{"formula": "Si(110) with a single fluorine atom chemisorbed on each first-layer silicon atom", "case": "etch step (*Si)(*SiF)2SiF + H(g) → (*SiF)2SiHF + *Si• (H• breaking the Si-Si back bond), 1.25 nm² supercell", "xc": "r2SCAN+rVV10", "μ_⊥(products adsorbed) − μ_⊥(initial surface) per cell, positive toward the vacuum [e Å]": 0.13}
{"formula": "amorphous SiO₂ surface bearing 4.1 OH groups per nm²", "case": "reaction [C6H4N3]* + HfCl4 → Cl* + [C6H4N3]HfCl3 at a full inhibitor layer of benzotriazole (bound by benzotriazole + OH* → C6H4N3* + H2O; 2.1 per nm²), 1.45 nm² supercell, gas pressure 10 Pa", "xc": "transition-state theory on HSE06-D3(BJ)//r2SCAN+rVV10", "remark": "not checked against measurements; an unconfirmed saddle; one patch of a glass that a learned potential made; the slab has a lower form; with estimated vibrations", "log10 of the net turnover frequency in s⁻¹ at 150 °C, neglecting competing reactions": -5.7, "log10 of the net turnover frequency in s⁻¹ at 250 °C, neglecting competing reactions": -3.8, "log10 of the net turnover frequency in s⁻¹ at 350 °C, neglecting competing reactions": -3.2}
{"formula": "amorphous multicomponent oxide with In, Ga and Zn cations in a mole ratio of 1:3:2", "case": "nearest metal to an H on metal at an O vacancy holding one H (charge +1)", "xc": "LAK ΔSCF on r2SCAN geometries", "remark": "not checked against measurements; a learned potential made the glass", "Ga 2p binding energy shift scatter (1σ, 14 sites where the selected atom is Ga) [eV]": 0.28}
{"formula": "monoclinic HfO2", "sg": "P21/c", "case": "interstitial Na", "xc": "DFT (r2SCAN)", "remark": "a lower state may be missing", "number of unpaired electrons per defect of charge +1": 0.0, "number of unpaired electrons per defect of charge 0": 1}
{"formula": "gas-phase dissociative ionization e⁻ + acnac → CH3CCHC(O)CH3⁺ + NMe + 2 e⁻", "case": "parent molecule: the neutral radical of the 4-methylamino-3-penten-2-onato ligand", "xc": "CCSD(T)//ωB97X-D3(BJ)", "remark": "not checked against measurements", "thermochemical threshold E_th(0 K) [eV]": 11.56}
{"formula": "bare tungsten(110)", "case": "reaction HfCl4 → HfCl3* + Cl* at a full inhibitor layer of 1,2-ethanedithiol (bound by ethanedithiol → C2H4* + 2 S* + H2; 2.0 per nm²), 1.48 nm² surface unit cell", "xc": "rev-vdW-DF2//r2SCAN+rVV10", "remark": "not checked against measurements; the inhibitors move aside, over an unknown barrier", "reaction energy to the adsorbed products, relative to the separated reactants [eV]": -0.88}
{"formula": "amorphous multicomponent oxide with In, Ga and Zn cations in a mole ratio of 2:3:1", "case": "O atom (bonded to 2 In and 1 Ga; 3.16 Å from the defect) at an O vacancy holding one H (charge -1; as H on metal; the missing O was bonded to 1 In and 2 Ga; nearest metals Ga at 2.0 Å, In at 2.1 Å, Ga at 2.2 Å, Ga at 2.6 Å and Ga at 3.4 Å)", "xc": "DFT (r2SCAN)", "remark": "not checked against measurements; a learned potential made the glass; it may ionize in a larger cell; metals trap two of the electrons, and in HSE06 such forms are almost never as stable as charge +1; without the cell's charged background, about 0.2 eV higher per unit of positive charge; with the core hole its sign may differ", "initial-state O 1s core-level shift (CLS) from the mean O binding energy in the defect-free film [eV]": -0.15, "O 1s binding energy shift in the initial-state approximation, relative to the same atom without the defect [eV]": -0.15}
{"formula": "low-density non-crystalline InGaZnO₄ (mass density 5.53 g/cm³)", "case": "Zn atom (bonded to 4 O; 3.67 Å from the defect) at an O vacancy (charge 0; the missing O was bonded to 1 In and 2 Ga; nearest metals Ga at 1.6 Å, In at 1.7 Å, Ga at 2.5 Å, Zn at 3.0 Å and Ga at 3.5 Å)", "xc": "LAK on r2SCAN geometries", "remark": "such values missed their lab check; a learned potential made the glass", "zinc-67 quadrupolar coupling C_Q [MHz]": -15.1}
{"formula": "bare (100) face of TiN", "case": "reaction Ru(EtCp)2 → C14H17Ru* + H* (by C-H scission, on the surface's metal atoms; Ru(EtCp)2 = bis(ethylcyclopentadienyl)ruthenium) at a full inhibitor layer of butanethiol (bound by BuSH → C4H9S* + ½ H2; 5.6 per nm²), 1.78 nm² supercell, gas pressure 10 Pa", "xc": "transition-state theory on rev-vdW-DF2//r2SCAN+rVV10", "remark": "not checked against measurements; from a constrained structure, not a true saddle; its electronic state is in doubt; the final products' energy is unknown; the inhibitors move aside, over an unknown barrier; the reference layer relaxed to a lower form; with estimated vibrations", "log10 of the net turnover frequency in s⁻¹ at 150 °C, neglecting competing reactions": -46.4, "log10 of the net turnover frequency in s⁻¹ at 250 °C, neglecting competing reactions": -37.7, "log10 of the net turnover frequency in s⁻¹ at 350 °C, neglecting competing reactions": -31.8}
{"formula": "iridium", "sg": "Fm3̄m", "case": "[111] tensile test at a constant confining pressure of 4 GPa, other stresses relaxed, stress and strain measured from the hydrostatically compressed state", "xc": "DFT (r2SCAN)", "volume strain ε_V in tension at ε = 1% [%]": 0.6, "volume strain ε_V in tension at ε = 2.5% [%]": 1.5, "volume strain ε_V in tension at ε = 5% [%]": 3.2, "volume strain ε_V in tension at ε = 7.5% [%]": 4.9}
{"formula": "atomic I adsorbed on Co/Si-terminated CoSi(100)", "xc": "optB88-vdW//rev-vdW-DF2", "remark": "the same calculation in rev-vdW-DF2 missed its lab check on binding energies", "ΔG of adsorption at 200 °C and a pressure of 10 Pa, harmonic adsorbate model [eV]": -1.71, "ΔG of adsorption at 300 °C and a pressure of 10 Pa, harmonic adsorbate model [eV]": -1.50, "ΔG of adsorption at 400 °C and a pressure of 10 Pa, harmonic adsorbate model [eV]": -1.30}
{"formula": "freestanding Hf₀.₅Zr₀.₅O₂ membrane with (1̄01) faces and 8 cation layers, derived from the monoclinic P21/c polymorph", "case": "interleaved Hf and Zr planes, top and bottom surfaces each with 2 H₂O adsorbed per 35 Å² cell", "xc": "r2SCAN on r2SCAN+rVV10 geometries", "remark": "the same calculation in r2SCAN+rVV10 missed its lab check", "surface formation energy (mean of both faces, relative to the crystal and free H2O at 0 K) [J/m²]": 0.12, "ΔE per adsorbed H₂O with respect to the clean film (negative when adsorption is favored) [eV]": -1.544}
{"formula": "amorphous In-Ga-Zn oxide (In:Ga:Zn = 1:2:1)", "case": "18 Zn atoms, defect-free, quenched sample 3", "xc": "r2SCAN with semicore states", "remark": "such values missed their lab check; a learned potential made the glass", "overall mean magnitude of the ⁶⁷Zn NMR quadrupolar coupling C_Q [MHz]": 23.4, "mean absolute ⁶⁷Zn quadrupolar coupling constant C_Q over the 11 sites coordinated by 4 O atoms [MHz]": 22.8, "mean absolute ⁶⁷Zn quadrupolar coupling constant C_Q over the 6 sites coordinated by 5 O atoms [MHz]": 19.8}
{"formula": "amorphous Si3N4", "case": "reaction Si-N + HF → Si-F + H-N of one molecule with one Si-N bond, at one 1.66 Å bond picked for a low transition state, with the attacked Si bonded to 4 N, and the leaving N to 3 Si at angles of 113° and 121° to the bond", "xc": "r2SCAN on r2SCAN+rVV10 geometries", "remark": "not checked against measurements; a learned potential made the glass", "reactant complex energy with respect to the isolated molecule and the empty glass [eV]": -0.42}
{"formula": "gaseous V(NH2)2", "case": "name: diamidovanadium", "xc": "r2SCAN-D4//ωB97X-D3(BJ)", "remark": "not checked against measurements; a ground state's spin is unsure; the ion may have a lower form", "electron affinity E(optimized neutral) − E(optimized anion) [eV]": 0.29, "first VDE of the corresponding monoanion [eV]": 0.70}
{"formula": "gas-phase reaction [LiCl]2 → 2 LiCl", "xc": "PBE0-D3(BJ)", "ΔH_diss at 298 K [kJ mol⁻¹]": 213.5, "reaction entropy at 298 K and 1 bar [J/(mol K)]": 134}
{"formula": "bare copper(111)", "case": "(ethylcyclopentadienyl)(pyrrolyl)ruthenium adsorbed, 0.88 nm² surface unit cell", "xc": "r2SCAN+rVV10", "remark": "a lower, reacted state exists; crowded by its periodic images", "change in surface dipole moment per simulation cell upon adsorption (positive when its positive end faces outward) [e Å]": 0.85, "work function change upon adsorption [eV]": -1.74, "adsorption-energy ZPE correction [eV]": -0.01, "entropy change on adsorption (harmonic approximation, 250 °C, 1 bar) [J/(mol K)]": -193}
{"formula": "reaction CH₂CO* + O* → CHCO* + OH* on the Pt(111) surface", "xc": "harmonic transition-state theory on r2SCAN+rVV10//rev-vdW-DF2", "remark": "the same calculation in rev-vdW-DF2 missed its lab check on barriers", "log₁₀(k_1/s⁻¹), forward step, per site with θ = 1 for each adsorbed reactant, T = 200 °C": -0.2, "log₁₀(k_1/s⁻¹), forward step, per site with θ = 1 for each adsorbed reactant, T = 300 °C": 2.1, "log₁₀(k_1/s⁻¹), forward step, per site with θ = 1 for each adsorbed reactant, T = 400 °C": 3.8, "log10 k_b (s⁻¹ per site, unit coverages) at 300 °C": 1.8}
{"formula": "a-SiO₂ on a-InGaZnO₄ (model 2)", "case": "Zn atom (bonded to 5 O at 2.03 to 2.21 Å; 6.7 Å into the amorphous InGaZnO4 from the interface) in a stack", "xc": "HSE06 ΔSCF", "remark": "atoms' shifts narrowly missed their lab check; one small model of the interface", "Zn 2p BE shift (reference: mean peak position inside the amorphous InGaZnO₄ film) [eV]": 0.07}
{"formula": "Al(CH₃CH(CH₂)CH₃)(CH₃O) fragment on the aluminum-terminated Al₃Ta(110) surface", "xc": "RPBE//rev-vdW-DF2", "remark": "the same calculation in rev-vdW-DF2 missed its lab check", "formation energy taking Al(s), CH₄(g), H₂O(g) and H₂(g) as the reference states [eV]": 3.07}
{"formula": "[MoF(OH)₄(H₂O)]⁻(aq)", "case": "distorted octahedral, triplet", "xc": "ωB97M-V/SMD//B3LYP-D4 with no outer waters", "IAO partial charge of Mo [e]": 1.71, "partial charge of the coordinated fluorine atom in the intrinsic atomic orbital basis [e]": -0.72, "aqua ligand charge (IAO) [e]": 0.13, "mean IAO partial charge on the OH ligands [e]": -0.53, "charge of the most positive hydrogen atom in the intrinsic atomic orbital basis [e]": 0.428, "Mo atomic spin density": 1.86}
{"formula": "hydroxylated α-Al2O3(0001), with 15.3 bridging OH per nm²", "case": "ordered monolayer of the silanetriol C6H8O3Si (O-H* + R-Si(OH)3 → O-Si(OH)2R* + H2O, R = phenyl), 3.41 molecules per nm², 2 per cell", "xc": "rev-vdW-DF2", "remark": "not checked against measurements; the silanes aren't cross-linked", "energy of reaction per attached molecule starting from the unfunctionalised substrate and the gas (negative if downhill) [eV]": -0.48, "areal reaction energy ΔE/A (uncoated surface and gas as reference, ΔE < 0 favorable) [eV/nm²]": -1.6}
{"formula": "P21/c HfO₂ co-doped with 12.5% V on the cation sublattice and 6.25% N on the anion sublattice", "case": "stress-free, Hf₂₈V₄O₆₀N₄ SQS supercell, one configuration", "xc": "r2SCAN+rVV10", "mean atomic charge of V from Bader analysis [e]": 2.19, "mean atomic charge of Hf from Bader analysis [e]": 2.71, "mean atomic charge of O from Bader analysis [e]": -1.33, "mean atomic charge of N from Bader analysis [e]": -1.18}
{"formula": "aqueous ligand exchange [Co(H₂O)₆]³⁺ + C₂H₆O₇P₂²⁻ → [Co(C₂H₆O₇P₂)(H₂O)₄]⁺ + 2 H₂O", "case": "ligand, in any protonation state: 1-hydroxyethane-1,1-diphosphonate", "xc": "ωB97M-V/C-PCM//B3LYP-D4 with no outer waters", "remark": "the same calculation in ωB97M-V/SMD missed its lab check", "log K for binding at 25 °C": 45.5}
{"formula": "gas-phase dissociative electron attachment e⁻ + SnMe4 → SnMe3 + CH3⁻", "xc": "B2GP-PLYP-D3(BJ)//ωB97X-D3(BJ)", "remark": "not checked against measurements", "thermochemical threshold E_th(0 K) [eV]": 2.98}
{"formula": "Rh(211): B2* → 2 B*", "xc": "RPBE//rev-vdW-DF2", "remark": "not checked against measurements", "surface reaction energy ΔE, each adsorbate in its own cell [eV]": -1.09}
{"formula": "cyclo[C(CH(CH₃)₂)CH(O)CHC(CH₂)CHCH]* + O* → cyclo[C(C(CH₃)₂)CH(O)CHC(CH₂)CHCH]* + OH* on Ru(0001)", "xc": "rev-vdW-DF2", "remark": "this method missed its lab check", "E_a relative to separately adsorbed reactants [eV]": 1.66}
{"formula": "ZrB₂(0001)/w-GaN(0001)/ZrB₂(0001) junction in short circuit with B termination of both electrodes", "case": "thickness = 8 cation planes, misfit strain applied to the AlB₂-type ZrB₂ electrodes, abrupt interfaces and a single domain assumed", "xc": "r2SCAN+rVV10", "remark": "not checked against measurements; sensitive to the k-mesh; a band edge is near the Fermi level in r2SCAN+rVV10, so carriers may spill into the film", "dielectric displacement at the film centre [μC/cm²]": 140.6}
{"formula": "adsorbate-free monoclinic ZrO₂(1̄11) surface", "case": "ordered monolayer of the alcohol C12H26O (R-OH → RO* + H*, R = dodecyl, H* on a surface anion), Γ = 2.25 molecules nm⁻², 1/cell", "xc": "rev-vdW-DF2", "tail gauche bond count [per cell]": 0, "number of adsorbate–surface bonds averaged over the molecules [per molecule]": 1, "O(molecule)–Zr(surface) bond length [Å]": 2.00}
{"formula": "Si dangling-bond centre with three Si neighbours near the interface of SiO₂ and Si₀.₇₅Ge₀.₂₅(001) strained to Si", "case": "0.8 Å into the Si0.75Ge0.25 from interface 2, total charge 0, reaction: Si-H → bare Si + H in a nearby bond", "xc": "RPBE + transition-state theory with a kT/h prefactor", "remark": "one path at one site in one model; the products have a lower arrangement; the same calculation in HSE06 missed its lab check", "base-10 logarithm of the reverse rate constant (s⁻¹) including zero-point energy at 125 °C": 7.8, "base-10 logarithm of the reverse rate constant (s⁻¹) including zero-point energy at 400 °C": 10.1}
{"formula": "Si3Ge (P-4m2) with P on 2.08% of the Si sites (7.5×10²⁰ cm⁻³)", "case": "ordered alloy, periodic array of neutral dopants, site beside 4 Si, at the undoped r2SCAN lattice, site symmetry -42m, no spin-orbit coupling", "xc": "DFT (r2SCAN)", "remark": "not checked against measurements; another form is close in energy, and other methods may prefer it", "rms electron–impurity matrix element times supercell volume at momentum transfer 0.57 Å⁻¹, 0.21 eV from the band edge [eV Å³]": 18}
{"formula": "one W atom on free-standing monolayer 1H-NbS2 with two S vacancies, one in each face and as close as they can be", "xc": "RPBE on rev-vdW-DF2 geometries", "remark": "not checked against measurements", "ΔE‡ for passage through the sheet, relative to the landing site [eV]": 2.15}